HfGeO4 (space group I41/a), Cu substituting for Hf, 1 in 8 by HLE17 => net spin moment of the cell 3 μB, largest spin moment on one atom 0.766 μB
β-BiI (space group C2/m), neutral I vacancy (site 1 of 2), 24-atom cell by r2SCAN+D3(BJ) => net spin moment of the cell 0.999 μB, largest spin moment on one atom 0.152 μB
Ca2MnSbO6 (space group C2/m), neutral H interstitial, 40-atom cell by DFT-r2SCAN (remark: not the ground state) => net spin moment of the cell 17 μB, largest spin moment on one atom 3.730 μB
triclinic Na$_{2}$BSO$_{4}$F$_{3}$ (space group P$\bar{1}$, no. 2), Pb-for-Na substitution (next to 3 F and 3 O), site fraction 1/8 by DFT-PBEsol => net spin moment of the cell 1 μB, largest spin moment on one atom 0.245 μB
orthorhombic Al$_{2}$SnO$_{5}$ (space group Cmcm, no. 63), vanadium-for-Sn substitution, site fraction 1/6 by DFT-PBEsol => net spin moment of the cell 1 μB, largest spin moment on one atom 0.790 μB
triclinic MnTiVSe$_{4}$ (space group P1, no. 1), Mg-for-Ti substitution, site fraction 1/4 by DFT (LDA) => net spin moment of the cell 0.043 μB, largest spin moment on one atom 4.246 μB
orthorhombic W$_{2}$MoVTe$_{8}$ (space group Pmm2, no. 25), Nb-for-W substitution (site 1 of 2), site fraction 1/4 by DFT-HSE06 => net spin moment of the cell 2.99 μB, largest spin moment on one atom 1.780 μB
cubic Cs$_{2}$ScAgF$_{6}$ (space group Fm$\bar{3}$m, no. 225), neutral Ag self-interstitial, simulation box of 40 atoms by WC (remark: doubtful: the moment doesn't fit the electron count, so bands are partly filled on this k-mesh) => net spin moment of the cell 0.873 μB, largest spin moment on one atom 0.139 μB
monoclinic SrCa$_{2}$LaIr (space group P2/m, no. 10), Fe-for-Ir substitution, site fraction 1/6 by r2SCAN+rVV10 (remark: doubtful) => net spin moment of the cell 3.193 μB
Sr7H12Br2 (space group P-6), Te substituting for Br (23-fold site), 1 in 4 by DFT-r2SCAN => net spin moment of the cell 1 μB, largest spin moment on one atom 0.432 μB
3C-gallium(III) phosphide, W-for-Ga substitution, site fraction 1/16 by DFT-r2SCAN => net spin moment of the cell 1 μB, largest spin moment on one atom 0.545 μB
monoclinic KC$_{2}$N$_{2}$I (space group C2/m, no. 12), neutral missing N atom, simulation box of 24 atoms by TASK => net spin moment of the cell 1 μB, largest spin moment on one atom 0.524 μB